DFT results

Crystal, Symmetry, System, Method, Result
FeSbSe, No. 14, -, HSE, computed band-gap energy 1.17 eV
Y₆PtTe₃S₂, No. 12, -, r²SCAN, lattice constant a 7.208 Å; cell parameter along the b axis 12.48 Å; lattice constant c 7.398 Å
Sc3GaO, Cmcm, "(110) surface, 9.5 Å film", HSE, computed band-gap energy 0.00 eV
Nb4Te5S, Cm, -, GGA-PBEsol, mean Te–neighbor distance (4 nearest neighbors) 2.825 Å; mean S–neighbor distance (4 nearest neighbors) 2.697 Å
BaZn2AlSn, I4mm, "(100) surface, 9.2 Å film", PET-MAD-S 1.6 (machine-learned potential), surface energy per unit area 0.78 J m-2
Al (aluminum), -, "slab cut parallel to the (101̄1) plane, ≈11 Å thick, Al → In substitution at the outermost Al sites", r²SCAN, average DOS within approximately ±0.2 eV of the Fermi level 0.460 states/eV per atom
V4InGaC2, P-6m2, -, GGA-PBEsol, average DOS within approximately ±0.2 eV of the Fermi level 0.587 states/eV per atom; Voigt–Reuss–Hill shear modulus 124.3 GPa; VRH-averaged elastic modulus E 303.0 GPa; elastic constant C11 345.1 GPa; elastic constant C12 84.27 GPa; elastic constant C13 113.0 GPa
Pt4Cu3Sn, I4/mmm, "neutral N interstitial, 32-atom cell", BEEF-vdW, average DOS within approximately ±0.4 eV of the Fermi level 0.391 states/eV per atom